DFT results

r²SCAN predicts that trigonal SrY3HfN5 (space group P3m1, #156) has a calculated density of 6.83 g cm⁻³, an energy relative to the most stable decomposition products of 110 meV/atom and an atomization energy per atom of 6.16 eV atom⁻¹.
r²SCAN+rVV10 gives monoclinic Na11BiSn4O16 (space group P2, #3) a calculated density of 5.11 g cm⁻³, an energy relative to the most stable decomposition products of 31 meV/atom and an atomization energy per atom of 4.17 eV atom⁻¹.
r²SCAN+rVV10 gives IrMoO5 (space group C2/c) a calculated density of 6.03 g cm⁻³, an energy relative to the most stable decomposition products of 184 meV/atom, an atomization energy per atom of 5.41 eV atom⁻¹ and a density of states at the Fermi energy of 0.27 per eV per atom.
r²SCAN predicts that triclinic CaGe2Bi2 (space group P-1, #2) has a calculated density of 7.15 g cm⁻³, an energy relative to the most stable decomposition products of 51 meV/atom, an atomization energy per atom of 3.21 eV atom⁻¹ and a density of states at the Fermi energy of 0.21 per eV per atom.
r²SCAN+rVV10 gives triclinic BiPtS3 (space group P-1, #2) a calculated density of 6.98 g cm⁻³, an energy relative to the most stable decomposition products of 90 meV/atom, an atomization energy per atom of 3.95 eV atom⁻¹ and a density of states at the Fermi energy of 0.17 per eV per atom.
r²SCAN gives tetragonal LaNiB (space group I4_1/acd, #142) a calculated density of 6.83 g cm⁻³, an energy relative to the most stable decomposition products of 15 meV/atom, an atomization energy per atom of 5.34 eV atom⁻¹ and a density of states at the Fermi energy of 0.70 per eV per atom.
r²SCAN gives CaFeN2 (space group I-42d) a calculated density of 4.16 g cm⁻³, an energy relative to the most stable decomposition products of 118 meV/atom and an atomization energy per atom of 4.63 eV atom⁻¹.
r²SCAN+U predicts that triclinic Al2RuVO6 (space group P1, #1) has a calculated density of 5.36 g cm⁻³ and an energy relative to the most stable decomposition products of 80 meV/atom.